First-principles data

When CdMnSr2O2Se2 (Cm) (in the unit cell of Sr2MnZnO2Se2) is calculated with HSEsol, the calculated band-gap energy is 2.7 eV.
We ran B3PW91 on Pb2AcNaSe2S2 (Imm2) and found that its calculated band-gap energy is 1.8 eV.
When Ti7Ge (Pm-3) (on the lattice of V7Ge) is calculated with BEEF-vdW, the calculated band-gap energy is 0.0 eV.
We ran HISS on macedonite (lead titanate) (+3% equibiaxial strain in (100)) and found that its calculated band-gap energy is 3.8 eV.
We ran HSE06 on SrZnSO5 (C2/c) and found that its calculated band-gap energy is 3.4 eV.
When AlIr2Ti (Fm-3m) (in the unit cell of TiCo2Al) is calculated with r²SCAN, the calculated band-gap energy is 0.0 eV.
We ran HSE03 on CdNaP (P-6m2) and found that its calculated band-gap energy is 0.4 eV.
We ran TM on TiZrAs2 (P63mc) and found that its calculated band-gap energy is 0.0 eV.
When Sn2AuCo (P-3m1) is calculated with HSE06, the calculated band-gap energy is 0.0 eV.
When CsY2TlSe4 (P-6m2) (+1% uniaxial strain along [0001], other dimensions held) is calculated with M06-SX, the calculated band-gap energy is 2.5 eV.
When PdCs2Br3Cl (Amm2) is calculated with HSE06, the calculated band-gap energy is 3.0 eV.
When Cu2Eu2SiGe (P-6m2) is calculated with WC, the calculated band-gap energy is 0.0 eV.
When PbMg3K2P4 (C222) is calculated with HSE06, the calculated band-gap energy is 1.0 eV.
When YRbTe2 (P-3m1) is calculated with HSE06, the calculated band-gap energy is 2.1 eV.
When InZnNiTi (F-43m) is calculated with BEEF-vdW, the calculated band-gap energy is 0.0 eV.
We ran r2SCAN+SOC on Lu2AsBi (R-3m) (+2.4% biaxial strain in the (0001) plane) and found that its calculated band-gap energy is 0.0 eV.